Calculated properties

compound & symmetry & system & theory & remark & surface energy per unit area [J/m^2] \\
\hline
Ba$_3$Zn$_2$As$_4$ & C2/m, No. 12 & (010) surface, 4.5 Å film & PBE+D3(BJ) & doubtful: it includes the strain energy of another functional's geometry & 0.78 \\